crystal, system, method, remark, Bader charge of Cl (ground state) [e], "Bader charge of Cl (with the core hole, counting its charge) [e]", adsorbate's gain of Bader electrons with the core hole (which overstates the charge transfer)
bare (0001)-oriented ruthenium surface, "Cl atom (bonded to Si, and to Ru of the surface; one of 2 alike) of intact adsorbed Si2Cl6, at a coverage of 0.99/nm²", r2SCAN on r2SCAN+rVV10 geometries, "at best metastable, as a reacted form is lower", -0.73, -0.15, 0.61